Al<sub>3</sub>La<sub>2</sub>Ge (P-6m2, No. 187), keeping the Sr<sub>2</sub>Al<sub>3</sub>Ge lattice; revTPSS; DOS near E<sub>F</sub> (about ±0.2 eV): 0.483 states/eV per atom